Computed values

At the r2SCAN+rVV10 level, the etch step Cl2(g) → Cl (on 1 O) + Cl (on 1 W) (Cl2 breaking its Cl-Cl bond) on clean (001)-oriented slab of monoclinic WO3 (simulation cell with a 1.08 nm² cross-section parallel to the surface) shows a r‡(Cl-Cl), bond cleaved in the reaction of 2.64 angstrom and a lower bound on the barrier's imaginary frequency along the reaction coordinate at the transition state of 175 1/cm.